r2SCAN+U gives the (101̄1) facet of 4H-BaSrMn₂O₆ (outermost layer O (out of BaO₃), subsurface Sr, from the bulk band edges) an ionization potential (IP) of 5.42 eV.

r2SCAN with HSE06 band edges gives a native H interstitial (Hᵢ) in CsMgH₃ in R3̄m a number of singly occupied orbitals in the +1 charge state of 0.00, a number of singly occupied orbitals in the 0 charge state of 1 and a number of singly occupied orbitals in the -1 charge state of 0.00.